DFT results

HSE run on monoclinic La2AlSi (space group P21/m, No. 11) finished: computed band gap = 0.00 eV
HSE12s run on tetragonal YPdAs2(101) (space group P4/nmm, No. 129), 11.1 Å film finished: electronic density of states near the Fermi level (within about 0.2 eV) = 0.463 states/eV per atom
HSEsol run on MgScNi (space group P4/mmm), (110) surface, 6.7 Å film finished: electronic density of states near the Fermi level (within about 0.2 eV) = 0.500 states/eV per atom
vdW-DF-C09 run on orthorhombic Rb4Au2SbBi (space group Amm2, No. 38), substitutional manganese on the gold site, 1 in 8 finished: computed width of the largest electronic gap close to EF = 0.348 eV, computed ε(lowest unoccupied) − ε(highest occupied) = 0.204 eV
MACE-MPA-0 (machine-learned potential) run on Co3CuN (space group Pm-3m), neutral Cu vacancy, 35-atom cell, from the pure elements finished: ΔEf = 1.25 eV
rev-vdW-DF2 run on triclinic WReTe4 (space group P-1, No. 2) finished: volume per atom = 26.0 Å³/atom
GGA-PBEsol run on triclinic Fe2Pd2Ni3Pt3 (space group P1, No. 1) finished: net magnetization = 0.96 μB per atom
rev-vdW-DF2 run on CdCl2-type CoCl2 finished: maximum local spin moment = 2.481 μB [observed: ordered moment = 3.1 μB (rhombohedral, for Co, neutron diffraction)]
HSE run on tetragonal Au6Si (space group P4/mmm, No. 123), neutral nitrogen at an interstitial site, 28-atom cell finished: electronic density of states near the Fermi level (within about 0.4 eV) = 0.254 states/eV per atom
r2SCAN+SOC run on rhombohedral CaPd4In2Sn (space group R-3m, No. 166), neutral calcium-on-indium antisite defect, 32-atom cell, from the pure elements (remark: doubtful: it includes the strain energy of another functional's geometry) finished: ΔEf = -0.25 eV
GGA-PBEsol run on trigonal Co5Ag2Cu (space group P3m1, No. 156), substitutional gold on the silver site (next to 6 Ag and 6 Co), 12.5% Au finished: lattice parameter a = 2.592 Å, lattice parameter c = 16.87 Å, average distance from the dopant site to its 12 nearest neighbors = 2.660 Å, volume change per atom = 0.248 %
r²SCAN run on SrCa2In2Ge (space group Cmcm), neutral Ge vacancy, 36-atom cell, from the pure elements finished: ΔEf = 1.95 eV
PET-OMat-S (machine-learned potential) run on rhombohedral Ca4AuAg2 (space group R-3m, No. 166), neutral calcium vacancy (5-fold site), 28-atom cell, from the pure elements finished: ΔEf = 1.25 eV
EV93 run on cubic RhGaSb(110) (space group F-43m, No. 216), 4.3 Å film finished: workfunction = 3.87 eV
PBEsol+DMFT run on tetragonal ZnCuO2 (space group P4/mmm, No. 123) finished: max. long-lived d moment (PM state) = 0.923 μB, maximum instantaneous local moment of a d shell = 0.963 μB
OFR2 run on trirutile ZnTa2O6(001), 13.7 Å film (remark: doubtful: it includes the strain energy of another functional's geometry) finished: surface energy γ = 2.12 J m⁻²